DFT results

* cubic IrFe$_{3}$Sc$_{11}$ (Fm$\bar{3}$m): DFT (PBE) enthalpy of formation -0.21 eV atom⁻¹
* rhombohedral MoLi$_{3}$O$_{3}$H$_{3}$ (R3): r2SCAN meta-GGA enthalpy of formation -1.34 eV atom⁻¹
* hexagonal Ru$_{3}$Ta$_{4}$ (P6/mmm): MACE-MPA-0 (machine-learned potential) enthalpy of formation -0.16 eV atom⁻¹
* orthorhombic Sn$_{2}$GePb$_{5}$ (Amm2): PET-MAD-S 1.6 (machine-learned potential) enthalpy of formation 0.17 eV atom⁻¹
* PbHg3Te4 (Cm): HSE06 hybrid DFT (remark: doubtful: it includes the strain energy of another functional's geometry) enthalpy of formation -0.22 eV atom⁻¹
* orthorhombic Pb$_{2}$SeS$_{3}$ (Pmc2$_{1}$): DFT (PBEsol) enthalpy of formation -0.33 eV atom⁻¹
* monoclinic PbZnPt$_{3}$Sb (Cm): r2SCAN meta-GGA enthalpy of formation -0.41 eV atom⁻¹
* B2 IrHf: DFT-LDA enthalpy of formation -0.88 eV atom⁻¹ [measured: IrHf (phase not stated): formation enthalpy -196.1 kJ/mol (crystal structure not reported)]
* monoclinic Ag$_{4}$SiCS$_{6}$ (Pm): OFR2 (remark: doubtful: it includes the strain energy of another functional's geometry) enthalpy of formation -0.11 eV atom⁻¹
* Al2AsSb (Aem2): DFT (PBEsol) enthalpy of formation -0.25 eV atom⁻¹
* Zr2SSe3 (P-1): rev-vdW-DF2 enthalpy of formation -1.44 eV atom⁻¹
* rhombohedral BiCuS$_{2}$ (R$\bar{3}$m): SevenNet-0 (machine-learned potential) enthalpy of formation -0.16 eV atom⁻¹ [measured: BiCuS2 (Pnma): formation enthalpy -138.2 kJ/mol, or -0.3581 eV/atom (298 K, EMF)]
* tetragonal Co$_{3}$TaSi$_{5}$ (I$\bar{4}$m2): r2SCAN meta-GGA enthalpy of formation -0.40 eV atom⁻¹
* rhombohedral Zn$_{2}$SnPb$_{2}$Te$_{5}$ (R3m): vdW-DF2 (remark: doubtful: it includes the strain energy of another functional's geometry) enthalpy of formation -0.15 eV atom⁻¹
* hexagonal Ga$_{6}$Al$_{2}$Lu (P6/mmm): r²SCAN-L enthalpy of formation -0.02 eV atom⁻¹
* cubic CoCsO$_{2}$ (Fd$\bar{3}$m): HSE06 hybrid DFT (remark: doubtful: it includes the strain energy of another functional's geometry) enthalpy of formation -1.26 eV atom⁻¹
* rhombohedral In$_{7}$P$_{2}$As$_{3}$Sb$_{2}$ (R3m): SCAN+rVV10 (remark: doubtful: it includes the strain energy of another functional's geometry) enthalpy of formation -0.22 eV atom⁻¹
* rhombohedral BiIn$_{2}$Au (R3m): DFT-LDA (remark: doubtful: it includes the strain energy of another functional's geometry) enthalpy of formation -0.07 eV atom⁻¹
* monoclinic Rh$_{4}$V$_{4}$As$_{3}$P (Pm): PET-OMat-S (machine-learned potential) enthalpy of formation -0.53 eV atom⁻¹
* KAlTe2 (P42/m): AM05 (remark: doubtful: it includes the strain energy of another functional's geometry) enthalpy of formation -0.74 eV atom⁻¹
* trigonal CrW$_{2}$Te$_{4}$Se$_{2}$ (P3m1): r²SCAN+rVV10 enthalpy of formation -0.20 eV atom⁻¹
* PtCuO4 (I41md): DFT (PBEsol) enthalpy of formation -0.46 eV atom⁻¹
* trigonal Cd$_{5}$SrP$_{4}$ (P$\bar{3}$m1): TPSS (remark: doubtful: it includes the strain energy of another functional's geometry) enthalpy of formation -0.28 eV atom⁻¹
* orthorhombic Sc₄AsTeSeS (Imma), Imma configuration, 50% heteroatomic pairs: HSE06 hybrid DFT (remark: doubtful: it includes the strain energy of another functional's geometry) enthalpy of formation -1.69 eV atom⁻¹
* C13H6Se12 (P-1): rVV10 enthalpy of formation 0.38 eV atom⁻¹
* rhombohedral AlYSc$_{2}$O$_{6}$ (R$\bar{3}$): MS2 (remark: doubtful: it includes the strain energy of another functional's geometry) enthalpy of formation -3.49 eV atom⁻¹
* rhombohedral TiSc$_{2}$SbO$_{6}$ (R3): DFT-LDA (remark: doubtful: it includes the strain energy of another functional's geometry) enthalpy of formation -3.01 eV atom⁻¹
* orthorhombic Pt$_{6}$Co$_{5}$ (Immm): HSE06 hybrid DFT (remark: doubtful: it relaxed to a cell whose proportions differ from the given one's by over 8%) enthalpy of formation -0.38 eV atom⁻¹
* tetragonal Pt$_{2}$W$_{2}$TiTa$_{3}$ (I4mm): r2SCAN meta-GGA enthalpy of formation -0.41 eV atom⁻¹
* Co2Zn2SnSi (Amm2): MACE-MPA-0 (machine-learned potential) enthalpy of formation -0.10 eV atom⁻¹
* orthorhombic SnAg$_{2}$MgTe$_{3}$Se (Ama2): PET-OMat-S (machine-learned potential) enthalpy of formation -0.37 eV atom⁻¹
* tetragonal Al$_{3}$ZnPt$_{4}$Y$_{2}$ (P$\bar{4}$m2): SCAN (remark: doubtful: it includes the strain energy of another functional's geometry) enthalpy of formation -1.31 eV atom⁻¹